Calculated properties

[LDA] Ag2Zn2TeO6 (space group C2/m, #12): harmonic mean of the directional hole effective masses = 1.687 m_0
[r²SCAN+D4] B5N4P (space group I-4, #82): harmonic mean of the directional hole effective masses = 0.544 m_0
[PBEsol] Cs2ThI4Br2 (space group I4/mmm, #139) (remark: doubtful): harmonic mean of the directional hole effective masses = 0.896 m_0
[r2SCAN] BSi2As (space group I-42d, #122) (remark: doubtful: the gap is so narrow that the bands may be inverted): harmonic mean of the directional hole effective masses = 0.254 m_0